First-principles data

DFT-r2SCAN gives Si: the Si(001) surface with 1 N and 3 O added, structure b836eb an energy from the start of -5.03 eV.